Simulation summary

1. monoclinic Ru₂Cu₃NaS₆ (space group C2/m, no. 12): PET-OMat-S (machine-learned potential) formation energy -0.3 eV/atom
2. tetragonal Ti₂ScNaO₆ (space group P4/mmm, no. 123): r2SCAN+rVV10 (remark: doubtful: it includes the strain energy of another functional's geometry) formation energy -3.1 eV/atom
3. orthorhombic Ta₃ZrSi₄ (space group Pmm2, no. 25): PBE (remark: doubtful: it includes the strain energy of another functional's geometry) formation energy -0.3 eV/atom
4. rhombohedral MnCdTe₂ (space group R3m, no. 160): PBE (remark: not the ground state) formation energy -0.3 eV/atom
5. WMoSiN (space group Pmm2): r2SCAN+rVV10 (remark: doubtful: it includes the strain energy of another functional's geometry) formation energy -0.2 eV/atom
6. orthorhombic Mo₂TaNbSi₄ (space group Pmmm, no. 47): PET-MAD-S 1.6 (machine-learned potential) formation energy -0.1 eV/atom
7. monoclinic PtHfP₂Cl₂ (space group P2/m, no. 10): RPBE (remark: doubtful: it includes the strain energy of another functional's geometry) formation energy -0.4 eV/atom
8. trigonal PbSiBi₂ (space group P3m1, no. 156): PBE (remark: doubtful: it includes the strain energy of another functional's geometry) formation energy 0.4 eV/atom
9. ScPS4 (space group I-4): r²SCAN (remark: doubtful: it relaxed to a cell whose proportions differ from the given one's by over 8%) formation energy -1.0 eV/atom
10. trigonal VTi₃S₅Se₃ (space group P3m1, no. 156): PBE+D3(BJ) formation energy -1.1 eV/atom
11. Zr2GeSiO8 (space group Cmmm): PBE formation energy -2.6 eV/atom
12. hexagonal TaMoSe₄ (space group P-6m2, no. 187): SevenNet-l3i5 (machine-learned potential) (remark: doubtful: it includes the strain energy of another functional's geometry) formation energy -0.7 eV/atom
13. hexagonal GaInAsI (space group P-6m2, no. 187): PET-OMat-S (machine-learned potential) (remark: doubtful: it includes the strain energy of another functional's geometry) formation energy -0.2 eV/atom
14. Re2CoB2 (space group P4/mbm): LDA (remark: doubtful: it includes the strain energy of another functional's geometry) formation energy -0.3 eV/atom
15. ScLaAl2O6 (space group P-3m1): PBE formation energy -3.1 eV/atom
16. rhombohedral ordered GaP₀.₈₇₅As₀.₁₂₅ (space group R3, no. 146): MACE-MPA-0 (machine-learned potential) formation energy -0.3 eV/atom
17. hexagonal CoTiSi (space group P-62m, no. 189): PBE (remark: doubtful: it includes the strain energy of another functional's geometry) formation energy -0.8 eV/atom
18. LiPbSn (space group P63/mmc): AM05 formation energy -0.1 eV/atom
19. HfCO4 (space group Cc): PBE formation energy -2.2 eV/atom
20. tetragonal NbRuSr₂O₆ (space group P4/mmm, no. 123): r²SCAN (remark: doubtful: it includes the strain energy of another functional's geometry) formation energy -2.7 eV/atom
21. In2PSb (space group R-3m): rev-vdW-DF2 (remark: doubtful: it includes the strain energy of another functional's geometry) formation energy 0.0 eV/atom
22. ordered W₀.₅Mo₀.₅O₃, 2D slab: SCAN (remark: doubtful: it includes the strain energy of another functional's geometry) formation energy -2.1 eV/atom
23. tetragonal PbSiGe₂ (space group P-4m2, no. 115): PBEsol formation energy 0.2 eV/atom
24. Al8C3Ge3 (space group C2/m): r²SCAN (remark: doubtful: it includes the strain energy of another functional's geometry) formation energy 0.1 eV/atom